We ran MEAM (force field) on MnFeNi (P3m1) (-2.25% uniaxial strain along [0001]) and found that its volume is 11.6 Å^3/atom. We ran DFT (PBE) on CuCo<sub>3</sub> (Cmmm) and found that its volume is 11.1 Å^3/atom. When InTe<sub>3</sub> (R3m) is calculated with AM05, the volume is 30.3 Å^3/atom. We ran SevenNet-0 (machine-learned potential) on HfTi<sub>3</sub>Si<sub>4</sub> (Pm) (ε<sub>biax</sub> = -1% in the (001) plane) and found that its volume is 15.4 Å^3/atom.